| Compound | Space group | Theory | Remark | Result |
|---|---|---|---|---|
| InB3N3As | R3m | PBEsol | doubtful: the cell is unstable against strain in DFT | elastic stiffness coefficient c$_{11}$ -93.39 GPa; elastic stiffness coefficient c$_{12}$ 438.6 GPa; elastic stiffness coefficient c$_{13}$ 155.3 GPa; elastic stiffness coefficient c$_{33}$ 248.2 GPa; elastic stiffness coefficient c$_{44}$ 43.64 GPa |
| Hf2ZnGa | Fm-3m | PBEsol | doubtful: the cell is unstable against strain in DFT | elastic stiffness coefficient c$_{11}$ 97.26 GPa; elastic stiffness coefficient c$_{12}$ 138.3 GPa; elastic stiffness coefficient c$_{44}$ 62.68 GPa |
| Cd$_{3}$SnSe$_{4}$ | I$\bar{4}$2m, #121 | PBEsol | doubtful: the cell is unstable against strain in DFT | elastic stiffness coefficient c$_{11}$ 54.31 GPa; elastic stiffness coefficient c$_{12}$ 43.24 GPa; elastic stiffness coefficient c$_{13}$ 42.67 GPa; elastic stiffness coefficient c$_{33}$ 53.84 GPa; elastic stiffness coefficient c$_{44}$ -6.98 GPa |
| TiW2O8 | P-3m1 | rVV10 | doubtful: the cell is unstable against strain in DFT | elastic stiffness coefficient c$_{11}$ 32.33 GPa; elastic stiffness coefficient c$_{12}$ 175.4 GPa; elastic stiffness coefficient c$_{13}$ 28.78 GPa; elastic stiffness coefficient c$_{33}$ 24.79 GPa; elastic stiffness coefficient c$_{44}$ -51.54 GPa |
| LaAuZn$_{3}$ | I4mm, #107 | PET-OMAD-S (machine-learned potential) | - | elastic stiffness coefficient c$_{11}$ 77.68 GPa; elastic stiffness coefficient c$_{12}$ 78.22 GPa; elastic stiffness coefficient c$_{13}$ 75.33 GPa; elastic stiffness coefficient c$_{33}$ 104.6 GPa; elastic stiffness coefficient c$_{44}$ 31.34 GPa |
| WCdInF$_{6}$ | P312, #149 | vdW-DF-cx | - | elastic stiffness coefficient c$_{11}$ 10.13 GPa; elastic stiffness coefficient c$_{12}$ 34.40 GPa; elastic stiffness coefficient c$_{13}$ 4.16 GPa; elastic stiffness coefficient c$_{33}$ 15.63 GPa; elastic stiffness coefficient c$_{44}$ 1.33 GPa |
| RbCl$_{2}$F | P4/mmm, #123 | vdW-DF-C09 | - | elastic stiffness coefficient c$_{11}$ 34.57 GPa; elastic stiffness coefficient c$_{12}$ 15.78 GPa; elastic stiffness coefficient c$_{13}$ 6.07 GPa; elastic stiffness coefficient c$_{33}$ 112.9 GPa; elastic stiffness coefficient c$_{44}$ -0.63 GPa |
| SrZnO$_{2}$ | R$\bar{3}$m, #166 | PET-OMat-S (machine-learned potential) | doubtful: the cell is unstable against strain in DFT | elastic stiffness coefficient c$_{11}$ 131.8 GPa; elastic stiffness coefficient c$_{12}$ 129.9 GPa; elastic stiffness coefficient c$_{13}$ 63.75 GPa; elastic stiffness coefficient c$_{33}$ 196.7 GPa; elastic stiffness coefficient c$_{44}$ 29.34 GPa |
| SrSnF$_{6}$ | R$\bar{3}$m, #166 | PBEsol | - | elastic stiffness coefficient c$_{11}$ 76.05 GPa; elastic stiffness coefficient c$_{12}$ 69.81 GPa; elastic stiffness coefficient c$_{13}$ 36.24 GPa; elastic stiffness coefficient c$_{33}$ 126.2 GPa; elastic stiffness coefficient c$_{44}$ 13.86 GPa |
| LaRh$_{2}$B$_{2}$P | I4/mmm, #139 | MACE-MPA-0 (machine-learned potential) | - | elastic stiffness coefficient c$_{11}$ 247.5 GPa; elastic stiffness coefficient c$_{12}$ 134.3 GPa; elastic stiffness coefficient c$_{13}$ 65.03 GPa; elastic stiffness coefficient c$_{33}$ 188.8 GPa; elastic stiffness coefficient c$_{44}$ -1.86 GPa |
| Cs$_{2}$NaTaTe$_{4}$ | I$\bar{4}$2m, #121 | PET-OMat-S (machine-learned potential) | - | elastic stiffness coefficient c$_{11}$ 22.90 GPa; elastic stiffness coefficient c$_{12}$ 5.45 GPa; elastic stiffness coefficient c$_{13}$ 3.72 GPa; elastic stiffness coefficient c$_{33}$ 25.19 GPa; elastic stiffness coefficient c$_{44}$ 0.67 GPa; highest Γ-point phonon frequency of the simulation cell 206.3 1/cm |
| GaAl$_{4}$N$_{2}$Sb$_{3}$ | I$\bar{4}$m2, #119 | PBEsol | doubtful: the cell is unstable against strain in DFT | elastic stiffness coefficient c$_{11}$ 28.82 GPa; elastic stiffness coefficient c$_{12}$ 131.7 GPa; elastic stiffness coefficient c$_{13}$ 89.11 GPa; elastic stiffness coefficient c$_{33}$ 84.34 GPa; elastic stiffness coefficient c$_{44}$ 21.07 GPa |
| TiRuPtAl | F$\bar{4}$3m, #216 | LDA | doubtful: the cell is unstable against strain in DFT | elastic stiffness coefficient c$_{11}$ 148.4 GPa; elastic stiffness coefficient c$_{12}$ 275.4 GPa; elastic stiffness coefficient c$_{44}$ 101.4 GPa |
| HgTl2Cl2 | I4/mmm | PET-MAD-S 1.6 (machine-learned potential) | - | elastic stiffness coefficient c$_{11}$ 7.69 GPa; elastic stiffness coefficient c$_{12}$ 13.96 GPa; elastic stiffness coefficient c$_{13}$ 7.38 GPa; elastic stiffness coefficient c$_{33}$ 13.40 GPa; elastic stiffness coefficient c$_{44}$ -1.12 GPa |
| MnPtO$_{4}$ | I4$_{1}$md, #109 | SevenNet-l3i5 (machine-learned potential) | not the ground state | elastic stiffness coefficient c$_{11}$ 331.2 GPa; elastic stiffness coefficient c$_{12}$ 19.93 GPa; elastic stiffness coefficient c$_{13}$ 115.5 GPa; elastic stiffness coefficient c$_{33}$ 337.9 GPa; elastic stiffness coefficient c$_{44}$ 71.66 GPa |
| TaNb$_{7}$ | P4/mmm, #123 | MACE-MPA-0 (machine-learned potential) | - | elastic stiffness coefficient c$_{11}$ 171.4 GPa; elastic stiffness coefficient c$_{12}$ 192.3 GPa; elastic stiffness coefficient c$_{13}$ 127.9 GPa; elastic stiffness coefficient c$_{33}$ 232.7 GPa; elastic stiffness coefficient c$_{44}$ -10.00 GPa |
| Cd$_{4}$PbSTe$_{4}$ | R3m, #160 | PET-OMAD-S (machine-learned potential) | - | elastic stiffness coefficient c$_{11}$ 47.97 GPa; elastic stiffness coefficient c$_{12}$ 33.09 GPa; elastic stiffness coefficient c$_{13}$ 27.24 GPa; elastic stiffness coefficient c$_{33}$ 69.97 GPa; elastic stiffness coefficient c$_{44}$ -11.84 GPa |
| Mg$_{3}$Nb$_{2}$O$_{8}$ | R$\bar{3}$m, #166 | PET-OMAD-S+D3(BJ) (machine-learned potential) | - | elastic stiffness coefficient c$_{11}$ 78.53 GPa; elastic stiffness coefficient c$_{12}$ 219.5 GPa; elastic stiffness coefficient c$_{13}$ 59.56 GPa; elastic stiffness coefficient c$_{33}$ 248.9 GPa; elastic stiffness coefficient c$_{44}$ 73.43 GPa |
| GaNbF$_{6}$ | Fm$\bar{3}$m, #225 | SevenNet-0 (machine-learned potential) | - | elastic stiffness coefficient c$_{11}$ 29.27 GPa; elastic stiffness coefficient c$_{12}$ 11.07 GPa; elastic stiffness coefficient c$_{44}$ -0.50 GPa |
| Ta$_{2}$NbSn$_{2}$ | P4/mbm, #127 | r2SCAN | doubtful: the cell is unstable against strain in DFT | elastic stiffness coefficient c$_{11}$ -113.9 GPa; elastic stiffness coefficient c$_{12}$ 463.7 GPa; elastic stiffness coefficient c$_{13}$ 129.1 GPa; elastic stiffness coefficient c$_{33}$ 200.0 GPa; elastic stiffness coefficient c$_{44}$ 99.21 GPa |
| RuRh$_{2}$Zn | I$\bar{4}$m2, #119 | SevenNet-0 (machine-learned potential) | - | elastic stiffness coefficient c$_{11}$ 221.2 GPa; elastic stiffness coefficient c$_{12}$ 239.4 GPa; elastic stiffness coefficient c$_{13}$ 191.2 GPa; elastic stiffness coefficient c$_{33}$ 241.9 GPa; elastic stiffness coefficient c$_{44}$ 24.50 GPa |
| PbGeAs$_{2}$ | I$\bar{4}$2d, #122 | PBEsol | doubtful: the cell is unstable against strain in DFT | elastic stiffness coefficient c$_{11}$ 103.3 GPa; elastic stiffness coefficient c$_{12}$ 58.58 GPa; elastic stiffness coefficient c$_{13}$ 35.45 GPa; elastic stiffness coefficient c$_{33}$ 32.92 GPa; elastic stiffness coefficient c$_{44}$ 10.64 GPa |
| Cd5Cu | P4/mmm | PET-MAD-S 1.6 (machine-learned potential) | - | elastic stiffness coefficient c$_{11}$ 71.62 GPa; elastic stiffness coefficient c$_{12}$ 65.12 GPa; elastic stiffness coefficient c$_{13}$ 54.13 GPa; elastic stiffness coefficient c$_{33}$ 65.52 GPa; elastic stiffness coefficient c$_{44}$ -0.07 GPa |
| InAuSb2 | P-4m2 | PET-OMat-S (machine-learned potential) | doubtful: it relaxed to a cell whose proportions differ from the given one's by over 8% | elastic stiffness coefficient c$_{11}$ 62.15 GPa; elastic stiffness coefficient c$_{12}$ 29.31 GPa; elastic stiffness coefficient c$_{13}$ 41.19 GPa; elastic stiffness coefficient c$_{33}$ 44.00 GPa; elastic stiffness coefficient c$_{44}$ 0.70 GPa |